Formula; System; Functional; Remark; Result
the product complex of the gas-phase protolysis AlH(CH3)2 + H2O2 → AlH(CH3)(OOH) + CH4; singlet; ωB97X-D3(BJ); -; "Al–C distance (bond broken in the reaction) 2.97 Å; Al-C Mayer bond order (bond broken by the reaction) 0.12; H–O distance (bond broken in the reaction) 2.87 Å; H-O Mayer bond order (bond broken by the reaction) 0.00; d(Al–O) for the bond formed by the reaction 1.79 Å; Mayer bond order of the Al–O bond formed in the reaction 1.26"
bare (0001)-oriented Ru; band of the antisymmetric C-H stretch of CH3 bonded to three Ru (4 modes per cell) at the reacting site before the step AlMe2* → AlMe* + Me* (earlier: AlMe3 monomer dissociates at its bond to Me), 1.0 nm² surface cell; rev-vdW-DF2; "one Me had left the Al atom beforehand, which the equation doesn't show; other bonds also changed, which the equation doesn't show"; average length of the stretching bonds 1.126 Å
Ge; substitutional cadmium (CdGe), at the measured lattice, charge 0, spin 1, about C3v symmetry, nucleus: Ge with 4 Ge at 2.44 to 2.45 Å, 3.93 Å from the atom with the most spin, mean of 3 alike; DD-PBE0 on HSE06 geometries; "probably depends on the cell's size; sensitive to the k-mesh"; Voronoi atomic spin population ρ 0.021 electrons
reaction Ru(C6H6)(chd)* → Ru(C6H6)* + chd* on Al-terminated RuAl(100) precovered with 14.9 Al per nm²; 1.61 nm² cell, chd: 1,3-cyclohexadiene; harmonic transition-state theory on RPBE//rev-vdW-DF2; "the barrier may be too high, as the path starts above the reactants' lowest state; the layer is metastable; no saddle, and the path may rise further; may be too fast, as any rise to the separated fragments isn't counted; the reactant is unbound in this method, so this means little"; "log10(k_f/s⁻¹) at 200 °C -16.5; log10(k_f/s⁻¹) at 300 °C -11.3; log10(k_f/s⁻¹) at 400 °C -7.7"
(101) surface of α-cristobalite SiO2 with a single-silanol density of 4.9 nm⁻²; "Al atom (in CH3AlClO3; bonded to C and Cl, and to 2 O of the surface) of the adsorbed product of the step O-AlMeCl* + O3 → O-AlCl(CH2-OOOH)* (earlier: AlMe2Cl monomer binds at O-H and loses Me as CH4), adsorption density 0.61 nm⁻²"; PBEsol ΔSCF on r2SCAN+rVV10 geometries; "not checked against measurements; the product may have lower forms"; chemical shift of the aluminum 2p3/2 binding energy relative to aluminum bound to 2 C and Cl in vapour-phase dimethylaluminium chloride -0.33 eV
amorphous HfO2 with 6.7 F atoms/nm²; "F atom (bonded to Si, and to Hf of the surface; one of 3 alike) of intact adsorbed SiF4, adsorption density 0.84 nm⁻²"; r2SCAN ΔSCF on r2SCAN+rVV10 geometries; "not checked against measurements; one small patch, and a learned potential made the glass; the surface is metastable, as it has a lower form; a bond of the surface opens"; "F 1s core-level shift (CLS) from the line of F bound to Si in gas-phase SiF4 -2.71 eV; initial-state component of the F 1s binding energy shift with respect to F bound to Si in gaseous SiF4 -0.53 eV; electronic relaxation part of the fluorine 1s XPS shift, referenced to F attached to Si in SiF4 vapour -2.18 eV"
gas-phase addition Mo((CH3)3CN)2(N(CH3)2)2 + HCl → Mo((CH3)3CNH)((CH3)3CN)(N(CH3)2)2Cl; -; transition-state theory with Eckart tunneling on r2SCAN-D4//ωB97X-D3(BJ); "not checked against measurements; overstated, as the saddle lies below the reactants; may be far slower at low pressure"; "log10 of the high-pressure-limit rate constant (cm³ molecule⁻¹ s⁻¹) at 100 °C -9.4; log10 of the high-pressure-limit rate constant (cm³ molecule⁻¹ s⁻¹) at 200 °C -9.5; log10 of the high-pressure-limit rate constant (cm³ molecule⁻¹ s⁻¹) at 300 °C -10.0; log10 of the high-pressure-limit rate constant (cm³ molecule⁻¹ s⁻¹) at 400 °C -10.4"
cubic BN; silicon–carbon complex (SiB–CN), ground-state configuration in each charge state; hybrid DFT (HSE06); not checked against measurements; (+1/0) charge transition level above the VBM at -1.5% hydrostatic volume change 0.002 eV
cubic SrTiO3 (Pm-3m) doped with F on 1.23% of the O sites (6.2×10²⁰ cm⁻³); neutral dopants arranged periodically, fixed undoped r2SCAN cell, without spin-orbit interaction; DFT (r2SCAN); "the same calculation in HSE06 missed its lab check; forms that distort the whole host were lower"; "calculated change in E_g on adding as many electrons to the undoped host in jellium 0.052 eV; optical effective mass for the same electron doping modelled by a uniform neutralising background instead of dopants 0.717 mₑ; bare free-carrier plasmon energy of the impurity-free host with the same number of added electrons in jellium 1.09 eV"
amorphous 3:1:2 indium-gallium-zinc oxide; "In atom (bonded to 6 O; 3.68 Å from the defect) at interstitial H (charge -1; as a hydroxyl; nearest metals Ga at 2.3 Å, Zn at 2.6 Å, In at 2.7 Å, Ga at 2.8 Å and In at 2.8 Å)"; LAK on r2SCAN geometries; "such values missed their lab check, which had only other elements; a learned potential made the glass; it may ionize in a larger cell; metals trap two of the electrons, and in HSE06 such forms are almost never as stable as charge +1; the sign means little, as η is near 1"; indium-115 quadrupolar coupling C_Q 175 MHz
interstitial O2 molecule in a-GaZnO with Ga:Zn = 1:2; mean for sites next to voids, Fermi energy at the conduction band edge, with respect to gaseous O2; DFT (r2SCAN); "a learned potential made the glass; not checked against measurements, and a related check on crystals missed; without dispersion"; "E_form, charge state 0 0.13 eV; E_form, charge state -1 -0.34 eV; E_form, charge state -2 -0.77 eV"
antipolar orthorhombic (Pbca) Hf0.5Zr0.5O2 with Sc on 6.25% of the cation sites and P on 6.25% of the cation sites; stress-free, one quasi-random Hf14Zr14Sc2P2O64 cell; DFT (LDA); not checked against measurements; energy relative to the polar orthorhombic Pca2_1 phase 20.7 meV per formula unit
ZnSe; vacancy–indium complex (VSe–InZn), ground-state configuration in each charge state; DFT (r2SCAN); not checked against measurements; "relaxation volume ΔV_rel of the -1 charge state, Fermi energy at the valence band edge -15.9 Å³; charge-state -1 relaxation volume, Fermi level pinned to the conduction band edge -26.5 Å³; lower bound over defect orientations of the formation energy change per unit tensile biaxial strain in the (001) plane, charge -1, Fermi level at VBM 3 meV/%; upper bound over defect orientations of the formation energy change per unit tensile biaxial strain in the (001) plane, charge -1, Fermi level at VBM 155 meV/%; strain derivative of the defect formation energy for uniaxial stress along [110] (tensile strain positive), charge state -1, E_F at the VBM, minimum over defect orientations -10 meV/%; max. dE_f/dε over orientations (uniaxial stress ∥ [110], tensile ε > 0, q = -1, E_F = E_VBM) 82 meV/%"
hydroxylated (0001) slab of wurtzite ZnO (bridging OH: 5.6 nm⁻²); "surface Zn atom (bonded to 3 O, and to C of the adsorbate; 1.0 Å below the adsorbate-free surface's top heavy atom) beside reacted ZnEt2 (split into C2H5Zn (on O) and C2H5 (on Zn)), adsorption density 0.92 nm⁻²"; r2SCAN on r2SCAN+rVV10 geometries; "the slab has an unscreened polarization field; other products may be lower"; "atoms-in-molecules (AIM) charge on Zn in the ground state 1.09 e; q_Bader(Zn) with the core hole (hole charge included) 1.65 e"
additional molybdenum atom in an a-C:H matrix with 36 atomic percent hydrogen; net charge 0, mean of per-cell minimum-energy sites; r2SCAN+rVV10 on r2SCAN geometries; "not checked against measurements; the glass is a bond-switching model; an electronic state is unsure"; insertion energy relative to bulk Mo 1.85 eV
isolated slab with 6 metal-atom layers built from bulk ferroelectric Pca21 ZrO2 in the (111) orientation; c-axis polarization, 1×2 cell (92 Å²) containing 1 O vacancy and 2 La in place of Zr, the dopants in the outermost cation plane on the P+ side, with 2 OH⁻ adsorbed on P+ and 2 H⁺ on P−; r2SCAN+rVV10; not checked against measurements; solution energy E_sol of La from hexagonal La2O3, with release of monoclinic ZrO2 -1.423 eV per La
α-AlF3(01-12) decorated with a single added AlF3 unit; ligand transfer F* + GeCl4 → Cl* + GeFCl3, which hands Cl to the added Al atom (originally bonded to 5 F), 1.92 nm² supercell; RPBE//r2SCAN+rVV10; "not checked against measurements; the product has a lower form"; "net reaction energy including product desorption, relative to the separated reactants 0.39 eV; E_des(product) -0.35 eV"
polar orthorhombic (Pca21) Hf0.5Zr0.5O2 with Pr on 18.8% of the cation sites and compensating vacancies on 4.69% of the O sites; stress-free, one quasi-random Hf13Zr13Pr6O61 cell, single domain, axis 1 the long one and 3 along the polarization as counted from fluorite; DFT (r2SCAN); "not checked against measurements; the polar phase is strongly distorted"; "elastic stiffness constant C11 310 GPa; elastic stiffness constant C22 360 GPa; elastic stiffness constant C33 357 GPa; elastic stiffness constant C23 122 GPa; elastic stiffness constant C13 101 GPa; elastic stiffness constant C12 117 GPa"
amorphous-phase LaAlO3; reaction Al-O + H2O → Al-OH + H-O of one molecule with one Al-O bond, product, typical Al–O bond of 1.78 Å, attacked Al: 4 O, leaving O: 2 Al, 1 La at 114°, 122° to the bond; r2SCAN+rVV10; "a learned potential made the glass; other bonds change too"; "Al···O separation of the attacked centre and the leaving atom 2.79 Å; Al–O distance (attacked atom to the molecule's O) 1.83 Å; internuclear distance r from the transferred H to the O of the attacking molecule 2.81 Å; distance between the leaving O and the transferred H 1.01 Å"
N3≡Ga• dangling bond near the SiO2/GaN(1-100) interface; 0.7 Å into the GaN from interface 2, total charge 0, reaction: Ga• + HF → Ga-F + H; DFT (r2SCAN); "one path at one site in one model; an end point may not be fully relaxed; more than one step, with one saddle converged; only H's modes are counted; not checked against measurements"; "ZPE(TS) − ZPE(initial state), H isotope -0.260 eV; forward-barrier shift from zero-point motion with deuterium -0.184 eV; change in reverse barrier height due to zero-point energy, H case -0.025 eV; zero-point contribution to the barrier of the back reaction with deuterium -0.017 eV; ZPE correction to the reaction energy (H) -0.236 eV; zero-point vibrational energy (ZPVE) correction to the energy of reaction, deuterium case -0.167 eV"
hydrogen-terminated 4H-SiC(11-20) surface; neutral N atom on Si's site, 1.07 nm² supercell; r2SCAN+rVV10; -; Bader charge of the N atom (in the top atomic layer, without that site's H) -0.89 e
amorphous 1:3:6 indium-gallium-zinc oxide; "Zn atom (bonded to 3 O and 1 H; to 4 O without the defect; 1.68 Å from the defect) at an O vacancy holding two H (charge +2; as one H on metal and a hydroxyl; the missing O was bonded to 4 Zn; nearest metals Zn at 1.8 Å, Zn at 2.1 Å, Zn at 2.7 Å, Zn at 2.9 Å and Ga at 3.5 Å)"; DFT (r2SCAN); "not checked against measurements; a learned potential made the glass; without the cell's charged background, about 0.2 eV higher per unit of positive charge; with the core hole its sign may differ"; "ΔE_B(Zn 1s, initial state) with respect to the pristine-film Zn average 0.36 eV; initial-state Zn 1s core-level binding energy shift relative to the same atom in the defect-free structure 0.64 eV"
orthorhombic Sb2Se3; cadmium atom occupying an antimony lattice site (CdSb), substitutional on Wyckoff letter c (multiplicity 4), selenium coordination number 6, mean neighbour distance 2.95 Å; hybrid DFT (HSE06); not checked against measurements; "(-/+) transition level above the valence band 0.36 eV; (-/+) transition level below the conduction band 1.08 eV"
reaction Ti(CH3CH(CH3)O)4* + H* → Ti(CH3CH(CH3)O)3* + CH3CH(CH3)OH* on Si/Ti-terminated C54-TiSi2(131) (axes a < b < c); -; harmonic transition-state theory on RPBE//rev-vdW-DF2; "the saddle is only one stage's, and another may be higher; DFT didn't follow the whole path"; "log10 of the forward rate constant in s⁻¹ at 200 °C, per site at unit coverages -2.1; log10 of the forward rate constant in s⁻¹ at 300 °C, per site at unit coverages 0.6; log10 of the forward rate constant in s⁻¹ at 400 °C, per site at unit coverages 2.5; log10 of the backward rate constant in site⁻¹ s⁻¹ at 300 °C and unit coverages -10.4"